Within GGA-PBEsol, SrPd₅Bi₂ (Immm, No. 71) (remark: without LO-TO splitting) is found to have a highest Γ-point phonon frequency of 187 cm⁻¹. Within r2SCAN+D3(BJ), a neutral Mg vacancy defect in MgPt₆Bi (P4/mmm, No. 123) (relative to the pure elements, supercell of 32 atoms) is found to have an E_f of 3.54 eV. AuAlS2 (P42/m) was studied in GGA-PBEsol, where its elastic tensor component C13 equals 8.25 GPa, its elastic tensor component C33 equals 72.23 GPa, its elastic tensor component C44 equals 6.28 GPa, its Poisson's ratio from the Hill-averaged bulk and shear moduli equals 0.241, its vL (polycrystal) equals 2.187 km/s and its polycrystalline transverse sound velocity equals 1.278 km/s. Au₁₂InSb₃ (Fmm2, No. 42) was studied in HSE03 (remark: doubtful: it includes the strain energy of another functional's geometry), where its E_mix (ref. Au₃In and Au₃Sb, both Pmmn) equals -5.445 meV atom⁻¹. Within HSE, the (11-20) facet of ZnAl₄As₄Se (R3m, No. 160) (t_film = 4.0 Å) is found to have a conduction band minimum below the vacuum level of 3.40 eV. Within r2SCAN+rVV10, the (001) facet of Rh₃Ni₂CuAl₆ (C2/m, No. 12) (t_film = 6.2 Å) is found to have a surface energy σ of 1.96 J/m². A neutral Cu vacancy defect in Nb₂Co₃Cu (R-3m, No. 166) (relative to the pure elements, supercell of 24 atoms) was studied in r2SCAN+rVV10 (remark: doubtful: it includes the strain energy of another functional's geometry), where its E_f equals -0.34 eV. A Fe atom occupying a Ta lattice site in Ca₂Ta₂O₇ (Fd-3m, No. 227) (on 1 of 8 sublattice sites) was studied in r2SCAN+rVV10, where its substitutional energy equals 7.52 eV. A Mg atom occupying a Sn lattice site in cubic BaSnO₃ (Pm-3m, No. 221) (on 1 of 8 sublattice sites) was studied in r2SCAN+rVV10, where its substitutional energy equals 1.95 eV. A Ta atom occupying a Hf lattice site in HfZr₃WC₅ (R3m, No. 160) (on 1 of 4 sublattice sites) was studied in GGA-PBEsol (remark: doubtful: the cells may differ in a second way, such as a distortion that only some of them made, so their differences needn't come from the stated change), where its substitutional energy equals 0.52 eV. Within r2SCAN+rVV10, the (100) facet of Si₂C (I-4m2, No. 119) (t_film = 6.5 Å) (remark: doubtful: the k-mesh, or the interpolation on it, may be too coarse) is found to have an electron work function of 4.58 eV. Within WC, the (101) facet of V₅MnRu₄ (P4/mmm, No. 123) (t_film = 11.5 Å) (remark: doubtful: it includes the strain energy of another functional's geometry) is found to have a surface energy σ of 3.07 J/m². Mn2Rh3Ge (Cmmm) was studied in r²SCAN, where its lowest ω_opt(Γ) (< 0 if imaginary) equals 103.0 cm⁻¹. The (001) facet of Ag₄Zn₂Ga₅ (C2/m, No. 12) (t_film = 18.9 Å) was studied in BEEF-vdW, where its electron work function equals 4.56 eV. The (001) facet of Ba₂MoO₄ (I4/mmm, No. 139) (t_film = 20.2 Å) was studied in OFR2 (remark: doubtful: it includes the strain energy of another functional's geometry), where its surface energy σ equals 0.54 J/m². MgPdGa (I4mm, No. 107) was studied in GGA-PBEsol, where its D(E) averaged from about 0.4 eV below to about 0.4 eV above EF equals 0.284 states/eV per atom.